formula; space group; case; method; remark; result
trigonal WTaSe₂Te₂; No. 156; Bi_Se (next to 3 W), sublattice concentration 1/8; DFT-LDA; doubtful: it includes the strain energy of another functional's geometry; substitution energy E_sub 2.09 eV
orthorhombic GeZnSnO₄; No. 74; -; GGA-PBEsol; -; "mass density 5.925 g/cm³; average nearest-neighbor distance ⟨dNN⟩ 2.058 Å; lattice constant a 6.124 Å; unit-cell edge length b 6.452 Å; unit cell dimension c 9.098 Å; mean nearest-neighbour (NN) distance of germanium for a coordination number of 6 2.274 Å"